HSE06 hybrid DFT gives K₃TaSe₄ (Pnma) a calculated smallest valence-to-conduction band separation at the same k-point of 3.05 eV, a calculated electronic band gap E_g with SOC included of 3.02 eV and a calculated minimum vertical band gap in the presence of SOC of 3.02 eV.